First-principles data

According to r²SCAN-L, Au_Pt (site 1 of 4) in monoclinic Ni3Pt4CoSi8 [Pm, monoclinic] (1 out of 8) (remark: doubtful: it includes the strain energy of another functional's geometry) has a substitution energy of 1.90 eV.
At the BEEF-vdW level, orthorhombic CoTiGe (1 0 0) [Pnma, orthorhombic] (9.2-Å-thick slab) shows a N(E) within ~0.2 eV of EF of 0.645 states/eV per atom.
At the HSE06 level, orthorhombic CrThS3 (0 0 1) [Pnma, orthorhombic] (5.8-Å-thick slab) (remark: not the ground state) shows a maximum atom-resolved spin moment of 3.372 Bohr magnetons.
According to PET-MAD-S 1.6 (machine-learned potential), monoclinic V3TaB4 [Cm, monoclinic] has a bulk modulus B0 of 249 GPa.
According to r2SCAN, neutral V_Ba in tetragonal In4AuBa2Ge3 [P-4m2, tetragonal] (periodic cell with 30 atoms) has a N(E) within ~0.4 eV of EF of 0.373 states/eV per atom.
At the WC level, triclinic Cd4AtCl7 [P1, triclinic] (remark: doubtful) shows a directionally averaged hole effective mass (harmonic mean) of 1.800 m0.
At the r2SCAN level, tetragonal Ru4CuNiCoPt [I4mm, tetragonal] shows a total magnetic moment per atom of 0.51 μ_B/atom.
According to r²SCAN-L, Se_B in orthorhombic NiB [Cmcm, orthorhombic] (1 out of 12) (remark: doubtful: it includes the strain energy of another functional's geometry) has a substitution energy of 4.34 eV.
At the LDA level, orthorhombic SnPb2S3 (1 0 0) [Immm, orthorhombic] (4.1-Å-thick slab) shows an E_vac − E_CBM of 3.32 eV.
At the PBEsol level, neutral V_Hg (site 2 of 4) in monoclinic Hg4Cd4S5Te3 [Pm, monoclinic] (32-atom supercell, referenced to the pure elements) (remark: doubtful) shows a defect formation energy of 1.23 eV.
According to HISS, monoclinic Mo2SSe2Te [Cm, monoclinic] has a calculated direct band gap of 1.702 eV and a directionally averaged hole effective mass (harmonic mean) of 1.014 m0.
At the r2SCAN level, Sn_Ga (site 2 of 7) in monoclinic Ga7InP5As3 [Pm, monoclinic] (1 out of 28) shows an a-axis lattice constant of 6.896 Å, a b-axis length of 3.973 Å, a c of 13.11 Å, a mean distance between the dopant and its 4 nearest neighbours of 2.545 Å and an atomic volume change ΔΩ/Ω0 of 1.348 %.
According to HSE06, Se_S in hexagonal Y2TeS [P63/mmc, hexagonal] (1 out of 8) has a substitution energy of 0.49 eV.
According to r2SCAN, Cr substituting for Pd (site 2 of 2) in D022 NbPd3 [I4/mmm] (1 in 27) has an a-axis lattice constant of 3.897 Å, a c of 8.054 Å, a mean distance between the dopant and its 12 nearest neighbours of 2.783 Å and an atomic volume change ΔΩ/Ω0 of 0.153 %.
At the SCAN+rVV10 level, monoclinic CuBaBSe3 (0 0 1) [C2/m, monoclinic] (7.1-Å-thick slab) shows an E_vac − E_CBM of 3.02 eV.
At the HSE06 level, a neutral Rb vacancy in Rb2CuAuCl6 [I4/mmm] (40-atom cell) (remark: doubtful) shows a calculated width of the largest electronic gap close to EF of 0.977 eV and a calculated highest occupied to lowest unoccupied eigenvalue gap of 0.000 eV.